First-principles data

Th2C2Sb [C2/m] / derived from the RPA on the volume (on r²SCAN's orbitals) / volumetric thorium density ρ_Th (RPA): 7.13 g cm⁻³
ThRu2B2 [Fddd] / derived from the RPA on the volume (on r²SCAN's orbitals) / volumetric thorium density ρ_Th (RPA): 5.20 g cm⁻³
BaThN$_{2}$ [P6$_{3}$/mmc] / derived from the RPA on the volume (on r²SCAN's orbitals) / volumetric thorium density ρ_Th (RPA): 4.93 g cm⁻³
ThCN [C2/m] / derived from the RPA on the volume (on r²SCAN's orbitals) / volumetric thorium density ρ_Th (RPA): 7.61 g cm⁻³
Th$_{5}$PSe$_{4}$ [I4/m] / derived from the RPA on the volume (on r²SCAN's orbitals) / volumetric thorium density ρ_Th (RPA): 7.53 g cm⁻³
Th3PS2 [Immm] / derived from the RPA on the volume (on r²SCAN's orbitals) / volumetric thorium density ρ_Th (RPA): 8.19 g cm⁻³
Th$_{4}$BS$_{3}$ [Cmmm] / derived from the RPA on the volume (on r²SCAN's orbitals) / volumetric thorium density ρ_Th (RPA): 8.36 g cm⁻³
ThNiPb [F-43m] / derived from the RPA on the volume (on r²SCAN's orbitals) / volumetric thorium density ρ_Th (RPA): 5.34 g cm⁻³